## Ca2OF2 (P-3m1)
RPA@r²SCAN results
energy of formation: -3.74 eV/atom

## CuInGeS4 (I-4)
WC results
energy of formation: -0.45 eV/atom

## Pd8AuGe2 (C2/m), (001) in-plane biaxial strain of +3%, no out-of-plane cell relaxation
DFT-r2SCAN results
computed band gap: 0.00 eV

## Sc3Pd2Cu (P-3m1), at the lattice parameters of Sc3Au2Cu
MACE-MPA-0 (machine-learned potential) results
elastic constant C44: 32.22 GPa
Poisson's ratio (Hill average): 0.297
longitudinal speed of sound in a polycrystal: 4.363 km/s
transverse speed of sound in a polycrystal: 2.345 km/s
elastic Debye temperature: 291.9 K

## 21H-SiC (P3m1)
DFT-HSE06 results
computed smallest direct gap: 3.712 eV
observed: SiC (cubic, F-43m): smallest direct gap = 6.0 eV (300 K)

## SmTeF (P4/nmm)
DFT-PBEsol results
energy of formation: -2.49 eV/atom

## TlInSe (C2/m), (001) biaxial strain, ε = +1.5%
LDA (VWN) results
density of states within about 0.2 eV of the Fermi level: 0.191 states/eV per atom

## CoPSe (P21/c), at 6 GPa
DFT-r2SCAN results
computed band gap: 0.26 eV

## CrV2MoO6 (R3), -1.6% biaxial strain in the (0001) plane
DFT-PBEsol results
volume: 9.4 Å³/atom

## BaZrN2 (I-42d)
DFT-PBEsol results
static permittivity: 17.2

## BaRhSO6 (P312)
N12 results
net moment: 0.11 μB/atom

## Ca3Fe2O5Br2 (I4/mmm), (001) biaxial strain, ε = -4.5%
rev-vdW-DF2 results
net moment: 0.54 μB/atom